First-principles data

Crystal, Symmetry, System, Functional, Remark, Result
sulfur grain-boundary diffusion along the CSL Σ5 (310)[001] symmetric tilt boundary in face-centred cubic gold, -, -, GGA-PBEsol, the same calculation in r2SCAN missed its lab check, "relative energy of substitutional S, referenced to the most stable S state there 0.00 eV; energy of the S–vacancy complex on Au sites above the most stable S configuration there 0.17 eV; ΔE of the S interstitial or interstitialcy vs. the most stable S configuration there 0.66 eV"
C, Fd-3m, "Cr on C's site, charge 0, spin 1, about Td symmetry, nucleus: C with 3 C at 1.50 to 1.51 Å and 1 Cr at 1.78 Å, 1.78 Å from the atom with the most spin, mean of 4 alike", r2SCAN on HSE06 geometries, in a test radical the isotropic part was over 25% off the all-electron value, A_iso(¹³C) -17.1 MHz; anisotropic ¹³C HFC A_aniso (A∥ = A_iso + 2A_aniso) -0.11 MHz
monoclinic HfO2, P21/c, "Ca on Hf's site next to Nb on Hf's site, charge -2, spin 1/2, about C1 symmetry", HSE, -, net spin magnetization summed over all Ca sites 0.00 electrons; net spin magnetization summed over all Hf sites 0.04 electrons; net spin magnetization summed over all Nb sites 0.76 electrons; net spin magnetization summed over all O sites 0.20 electrons
Ni_6/TaC(100) (clean surface), -, "most stable configuration found, no reaction with the surface", r2SCAN+rVV10, this method missed its lab check, "per-atom dissociation energy of the supported cluster into isolated adatoms 0.80 eV; single-atom removal energy, referenced to an isolated adatom on the surface 0.90 eV; ΔE per atom relative to bulk metal 0.65 eV; average energy per atom needed to remove all atoms of the cluster from the surface to vacuum as free atoms 4.20 eV; E_4 + E_2 − EN (adsorbed clusters, N the total number of atoms) 0.49 eV; E_3 + E_3 − EN (adsorbed clusters, N the total number of atoms) 0.74 eV"
"Ru(C₆H₆)/RuAl(100) (Al-terminated, Al precoverage 9.3 nm⁻²)", -, 1.07 nm² of surface per periodic cell, optB88-vdW//rev-vdW-DF2, the same calculation in rev-vdW-DF2 missed its lab check on clean surfaces, "formation energy E_f with respect to solid ruthenium and gaseous CH₄ and H₂ 4.71 eV; E_ads − E_ads(clean surface), positive if weaker -0.78 eV"
α-AlF₃(011̄2) (CN = 5 site), -, "ligand transfer F* + AlCl(CH3)2 → Cl* + AlF(CH3)2, which hands Cl to a top Al atom (originally bonded to 5 F; already with 1 Cl in place of as many F), simulation cell with a 1.92 nm² cross-section parallel to the surface", r2SCAN+rVV10, other bonds change too; the saddle covers only part of the step; the saddle may be that of another motion, Bader charge on the reacting F atom in the transition state -0.90 e; Bader charge on the reacting Cl atom in the transition state -0.81 e
a free-standing (100) film of 6 cation layers cut from polar orthorhombic (Pca21) Hf0.5Zr0.5O2, -, "polar axis c, Hf and Zr in alternate planes, with 2 H2O taken up on each face per 26 Å² cell", r2SCAN+rVV10, not checked against measurements, relative change in interlayer spacing from the bulk value for cation layers 3 and 4 (layer 1 at the positive face of the polarisation) 0.2 %; relative change in interlayer spacing from the bulk value for cation layers 4 and 5 (layer 1 at the positive face of the polarisation) 0.2 %; relative change in interlayer spacing from the bulk value for cation layers 5 and 6 (layer 1 at the positive face of the polarisation) 0.9 %
"Ge(100)-(2×1), with one Br on each dimer atom", -, "etch step (*Ge)2(*GeBr)GeBr + H2O(g) → (*Ge)2(*GeBr)Ge(OH) + HBr(g) (H2O replacing Br), 1.28 nm² cell", HSE06-D3(BJ)//r2SCAN+rVV10, not checked against measurements, E_ads of the reactant (negative if bound) -0.44 eV; ΔE (separated reactants → separated products) 0.86 eV; ΔE (separated reactants → adsorbed products) 0.54 eV; desorption energy E_des of the volatile product 0.32 eV
β-Ga2O3, C2/m, "Al on Ga's site next to Ca on Ga's site, charge -1, on the Ga site with 6 O at 1.94 to 2.07 Å", r²SCAN, "such values missed their lab check, which had only other elements", initial-state Ga 2p core-level binding energy shift relative to the pristine crystal for an atom 2.7 Å from the defect center -0.39 eV; initial-state Ga 2p core-level binding energy shift relative to the pristine crystal for an atom 4.1 Å from the defect center -0.28 eV; initial-state Ga 2p core-level binding energy shift relative to the pristine crystal for an atom 4.5 Å from the defect center -0.29 eV; initial-state Ga 2p core-level binding energy shift relative to the pristine crystal for an atom 4.6 Å from the defect center -0.48 eV
cleavage of SiCl₄* into SiCl₃* + Cl* on a CoSi₂(111) slab terminated by Si and pre-covered by 0.7 iPr-dad per nm², -, "1.49 nm² cell, iPr-dad: 1,4-diisopropyl-1,4-diazabutadiene", optB88-vdW//rev-vdW-DF2, the same calculation in rev-vdW-DF2 missed its lab check on clean surfaces' barriers, activation energy from the adsorbed reactant 0.93 eV; TS energy vs. gas-phase reactant 0.25 eV
amorphous In₂O₃ (a-In₂O₃), -, "O atom (of a hydroxyl; neighbours In at 2.23 Å (which has 5 O), In at 2.31 Å (5 O), In at 2.38 Å (5 O); H at 0.980 Å; 0.98 Å from the defect) at interstitial H (charge +1; as a hydroxyl; nearest metals In at 2.6 Å, In at 2.7 Å, In at 2.8 Å, In at 2.9 Å and In at 2.9 Å)", LAK on r2SCAN geometries, such values missed their lab check; a learned potential made the glass, ¹⁷O QCC (C_Q) -6.10 MHz; asymmetry parameter η of the electric field gradient tensor 0.47
molybdenum sulfide (MoS₂), No. 194, "2H polytype, pure shear stress on the (0001) plane in the [21̄1̄0] direction", r2SCAN+rVV10, -, shear-induced dilatation at 1.4% shear strain 0.0 %; shear-induced dilatation at 3.5% shear strain 0.3 %; shear-induced dilatation at 5.2% shear strain 0.5 %; shear-induced dilatation at 6.1% shear strain 0.7 %; shear-induced dilatation at 7% shear strain 1.0 %; shear-induced dilatation at 7.9% shear strain 1.1 %
wurtzite AlN, No. 186, "B_{Al}–S_{N}, charge 0, spin 1/2, about Cs symmetry, nucleus: Al with 4 N at 1.90 to 1.93 Å, 3.12 Å from the atom with the most spin, mean of 2 alike", HSE, this charge is never the stable one; the isotropic part lacks core polarization, ²⁷Al principal hyperfine constant Aii (smallest in magnitude) 23.9 MHz; intermediate-magnitude principal value of the ²⁷Al hyperfine tensor 24.5 MHz; largest-magnitude principal component of A(²⁷Al) 29.3 MHz
intermetallic Al₃V, No. 139, "anti-site disordering, D0₂₂, long-range order parameter S = 0.00 (S = 1 fully ordered, S = 0 random), ferromagnetic starting moments", LDA on PBEsol geometries, "a cell changed shape, which a film might not allow", mean absolute local magnetic moment 0.00 μB; largest absolute magnetic moment on any atom 0.01 μB
monoclinic ZrO₂, -, "Ge_{Zr}–Si_{Zr}, charge -2, C1 symmetry, local vibrational mode: the highest of 3", PBEsol at r2SCAN's lattice, "its lab check passed, but had no case like this; the structure may be metastable in r2SCAN", harmonic vibrational wavenumber 894 cm-1
"HF-covered hydroxylated anatase TiO₂(001) (terminal OH density 4.7 nm⁻², HF coverage 4.7 nm⁻²)", -, simulation cell with a 1.28 nm² cross-section parallel to the surface, rev-vdW-DF2//r2SCAN+rVV10, "a rebuilt layer, which a real surface needn't reach", "shift of the vacuum level from the unmodified surface, relative to the potential deep in the slab -0.75 eV"
FE HfO₂(001) (Pca2_1) between Si-terminated MoSi₂(001) plates with no voltage across them, -, "8 cation planes thick, tetragonal MoSi2 strained to fit the film, abrupt single-domain model, polarization counted from cubic fluorite", LDA on r2SCAN+rVV10 geometries, the same calculation in r2SCAN+rVV10 missed its lab check; includes any change in the interface's bonding, change in the interfacial barrier EC − EF on ferroelectric switching (P away from minus toward the electrode) -0.89 eV
zinc-blende BN, -, "point defect B_{N}, net magnetization 1 μB (q = +1), 2 μB (q = 0)", DD-r2SCAN, the spin is unsure; such values missed their lab check, "vertical optical emission energy, conduction band to defect, charge +1 before capture 3.66 eV; vertical photoionisation energy for electron release from charge state 0 5.85 eV; vertical emission energy for radiative hole capture at charge state 0 0.83 eV; vertical absorption energy for exciting a valence band electron to the defect at charge +1 3.02 eV"
a shorted capacitor of tetragonal (P4mm) PbTiO3 (001) between RuO2-ended SrRuO3(001) electrodes, -, "17 cation planes thick, ending in PbO, cubic perovskite SrRuO3 strained to fit the film, abrupt single-domain model, with Ca in place of all the outermost cations at its top interface, at the bottom electrode", LDA on r2SCAN+rVV10 geometries, "the same calculation in r2SCAN+rVV10 missed its lab check; sensitive to spin; a band edge is near the Fermi level in r2SCAN+rVV10, so carriers may spill into the film; includes any change in the interface's bonding", change in the interfacial barrier EC − EF on ferroelectric switching (P away from minus toward the electrode) 1.05 eV
reaction Sc(MeCp)3* → Sc(MeCp)2* + (MeCp)* on Al/Sc-terminated Al3Sc(111) precovered with 6.9 H per nm², -, 2.03 nm² of surface per periodic cell, rev-vdW-DF2, "this method missed its lab check on clean surfaces' barriers; the barrier may be too high, as the path starts above the reactants' lowest state; the surface itself rearranges; the search may have missed a lower arrangement of the layer; no saddle was found on the path; the clean surface's value is doubtful", gas-referenced peak energy of the proposed pathway relative to that on the bare surface 0.15 eV
RuTi, Pm-3m, "Y migration by the vacancy mechanism, starting from Y on Ru's site and a vacancy of Ru, whose lowest pair has Y moved to Ti's site", RPBE on r2SCAN geometries, not checked against measurements; a structure wasn't relaxed in its final electronic state; may not be converged with the cell's size; the host rearranges differently round the pair and the lone vacancy, "vacancy–solute binding energy, positive for attraction 1.12 eV"
Zn-doped antipolar orthorhombic Pbca ZrO₂ with 3.12% Zn on the cation sites and 1.56% charge-compensating O vacancies on the O sites, -, "Zr₃₁ZnO₆₃ SQS supercell, one configuration, matched to the polar phase's (111) plane at -2% biaxial strain, own lowest-energy orientation", r2SCAN+rVV10, -, "ECN of Zn 5.6; d_mean(Zn), bond length 2.118 angstrom; ECN of Zr 6.7; d_mean(Zr), bond length 2.134 angstrom; ECN of O 3.4; d_mean(O), bond length 2.132 angstrom"
"*HCOOH → *COOH + *H on N(CH₃)₂*-precovered Mo(321), 3.6 N(CH₃)₂* nm⁻²", -, 1.11 nm² of surface per periodic cell, r2SCAN+rVV10//rev-vdW-DF2, the same calculation in rev-vdW-DF2 missed its lab check on clean surfaces' barriers, "activation energy from the adsorbed reactant 0.15 eV; reverse activation energy relative to the separately adsorbed products 1.12 eV; TS energy shift, covered minus clean surface, gas-referenced 0.12 eV"
the aqueous cleavage of the Si-N bond of Si(SiH3)(NH2)2-NHSiH3 (a cluster model of silicon-rich nitride) by HF with H3O⁺, -, "3 further explicit waters, etchant at 1 mol/L, its parts already together, associative path", ωB97M-V/SMD//B3LYP-D4, "this method missed its lab check; in ωB97M-V/SMD it lies below a neighboring minimum, so is no barrier from that side", free energy at 25 °C of the second activated complex (2 hydrogen transfers) relative to the sum of the individual reactant free energies -38.7 kJ/mol
o-HfO₂(100)/a-SiO₂ heterostructure, -, "interstitial H (charge -1; 1.1 Å into the orthorhombic HfO2 from the interface; nearest its centre are H at 0.0 Å, Hf at 2.0 Å and Hf at 2.0 Å) in a stack", PBEsol on HSE06 geometries, atoms' shifts narrowly missed their lab check; one small model of the interface, defect-induced O 1s XPS binding energy shift in the initial-state approximation for the one atom of the higher-valued of 2 types located 2.5 Å from the center of the defect -0.04 eV; change in initial-state O 1s binding energy caused by the defect at one atom 2.6 Å from its centre -0.17 eV; change in initial-state Hf 4f binding energy caused by the defect at one atom 2.7 Å from its centre -0.25 eV; change in initial-state O 1s binding energy caused by the defect at one atom 2.8 Å from its centre -0.30 eV; change in initial-state O 1s binding energy caused by the defect at one atom 2.9 Å from its centre -0.23 eV; change in initial-state Hf 4f binding energy caused by the defect at one atom 3.0 Å from its centre -0.20 eV
perovskite BaTiO3 with 1 La for Ba and 1 Sc for Ti in 8 formula units, -, "one quasi-random cell, stress-free, space group R3m, pseudocubic axes a ≤ b ≤ c", r2SCAN+rVV10, not checked against measurements; includes local shifts around the defects, polar displacement parallel to a averaged over titanium sites 0.094 angstrom; site-averaged Ti polar displacement δb 0.094 angstrom; avg. Ti polar shift ∥ c 0.094 angstrom
NH₂/NH-terminated β-Si₃N₄(101̄0) with 4.5 NH₂ nm⁻² and 4.5 NH nm⁻², -, "F atom (bonded to W; one of 6 alike) of intact adsorbed WF6, adsorption density 0.76 nm⁻²", r2SCAN ΔSCF on r2SCAN+rVV10 geometries, "not checked against measurements; a bond of the surface opens; less sure, as electrons probably drifted into a level that the hole pulls down", F 1s binding energy shift relative to F bonded to W in gas-phase WF₆ -4.53 eV; final-state term of ΔBE(F 1s) vs. gas-phase WF₆ (reference F bonded to W) -1.20 eV
amorphous SiO2 on amorphous InGaZnO4, -, O atom (bonded to 1 O at 1.43 Å and 1 Si at 1.65 Å with an angle of 107°; bonded to the added O; 1.2 Å into the amorphous SiO2 from the interface) at interstitial O (charge 0; 1.6 Å into the amorphous SiO2 from the interface) in a stack, r2SCAN ΔSCF on HSE06 geometries, atoms' shifts narrowly missed their lab check; one small model of the interface; a final state kept from drawing electrons into an empty level; includes this model's interface dipole, O 1s binding energy shift relative to the average inside the defect-free amorphous InGaZnO₄ 3.05 eV
"GaN (101̄0) slab with every top Ga bonded to one NH₂ and every top N to one H, plus 1.0 adsorbed HCl per nm²", -, simulation cell with a 0.99 nm² cross-section parallel to the surface, r2SCAN+rVV10, -, mean Bader charge of added H bonded to 1 N 0.48 e; mean H-N bond length for added H bonded to 1 N 1.047 angstrom
amorphous InGaO_x (In/Ga = 3/1), -, "In atom (bonded to 5 O; 3.89 Å from the defect) at an O vacancy (charge +2; the missing O was bonded to 2 In and 1 Ga; nearest metals Ga at 2.3 Å, In at 2.5 Å, In at 2.5 Å, Ga at 2.6 Å and In at 2.9 Å)", HSE06 on r2SCAN geometries, "such values missed their lab check, which had only other elements; a learned potential made the glass", C_Q (e²qQ/h) of ¹¹⁵In -65 MHz
the reaction CH3NCHC(CH2)O* → CH3NCH* + CH2CO* on Ni/Si-terminated NiSi(010) (axes b < a < c), -, -, optB88-vdW//rev-vdW-DF2, not checked against measurements, reaction energy at infinite separation of the adsorbed species -0.06 eV
cyclo[CCCHCH(O)CH] adsorbed on Rh(100), -, -, rev-vdW-DF2, -, "minimum adsorbate–surface O–Rh distance 2.14 angstrom; minimum adsorbate–surface C–Rh distance 2.03 angstrom; O-C bond length of the adsorbed species 1.48 angstrom; longest carbon-hydrogen bond length in the adsorbate 1.10 angstrom; r_max(C–C), adsorbate-internal bonds 1.54 angstrom"